Calculated properties

[r2SCAN] Ru₄CoNi₃ [Imm2, orthorhombic]: net magnetization = 0.18 μB per atom
[r²SCAN+rVV10] Zr₅Ti₃Co₂Ag₆ [I4mm, tetragonal]: net magnetization = 0.31 μB per atom
[HSE06] (110)-oriented CoPdNi₂ surface [P4/mmm, tetragonal], 7.3 Å thick film (remark: doubtful: the run may have ended in a false, metastable or unconverged electronic or spin state): net magnetization = 1.04 μB per atom
[PBEsol] Fe4Ni, (10-11) film, about 8 Å thick ({733} on the underlying cubic axes), with Cu for the outermost Fe: net magnetization = 1.87 μB per atom
[r2SCAN] (100)-oriented RhPd₃ surface [I4/mmm, tetragonal], 7.7 Å thick film: net magnetization = 0.61 μB per atom
[r²SCAN+SOC] Fe₂Te [P3̄m1, trigonal], nanosheet, 2-layer stack: net magnetization = 1.74 μB per atom
[PBEsol] Pu2Rh2In [P4/mbm], (100) surface, 11.1 Å film: net magnetization = 2.02 μB per atom
[r2SCAN] (111)-oriented CmPd₃ surface [Pm3̄m, cubic], 4.7 Å thick film (remark: not the ground state): net magnetization = 1.78 μB per atom
[LDA] (100)-oriented CoNi₃ surface [Imm2, orthorhombic], 4.9 Å thick film: net magnetization = 0.97 μB per atom
[AM05] Ru₂CoAg [P3m1, trigonal]: net magnetization = 0.34 μB per atom
[r2SCAN] LaMn₂B₂ [Fmmm, orthorhombic]: net magnetization = 0.79 μB per atom
[PBEsol] (110)-oriented TaNbCrFe surface [P4mm, tetragonal], 8.6 Å thick film: net magnetization = 0.31 μB per atom
[LDA+U] Co₂PdCuO [P4/mmm, tetragonal]: net magnetization = 0.63 μB per atom
[r²SCAN+rVV10] Co₂Pd₄Ni₅ [C2/m, monoclinic]: net magnetization = 0.83 μB per atom
[r2SCAN] (0001)-oriented hexagonal UPt₃ surface, 9.9 Å thick film (remark: doubtful: the cell isn't fully relaxed): net magnetization = 0.45 μB per atom
[BEEF-vdW] GdCo2B2, (101) film, about 10 Å thick, with Pt for the outermost Co: net magnetization = 1.43 μB per atom
[HSE06] Mn2GeO4 [Pbam], (010) surface, 9.3 Å film (remark: not the ground state): net magnetization = 1.43 μB per atom
[r²SCAN+rVV10] (100)-oriented MnFe₂Ni₃ surface [C2/m, monoclinic], 7.4 Å thick film: net magnetization = 2.06 μB per atom
[vdW-DF-C09] Cs₂VF₄ [I4/mmm, tetragonal] (remark: not the ground state): net magnetization = 0.43 μB per atom
[LDA] RuIr2Co2 [P-3m1], (10-10) surface, 4.6 Å film: net magnetization = 0.69 μB per atom
[GAM] (110)-oriented Mn₃Au₄ surface [I4/mmm, tetragonal], 4.7 Å thick film (remark: not the ground state): net magnetization = 1.92 μB per atom
[HSE06] Ca₃MnGa₃Ge₂, thin film exposing the (101̄0) face, thickness ≈ 12 Å, indices referred to the ordered cell, Mg substituted for the outermost Ca: net magnetization = 0.41 μB per atom
[HSEsol] (001)-oriented perovskite YRuO₃ surface, 7.7 Å thick film: net magnetization = 0.47 μB per atom
[HSE06] (100)-oriented Co₂PdSi₂ surface [P4/mbm, tetragonal], 6.6 Å thick film: net magnetization = 0.53 μB per atom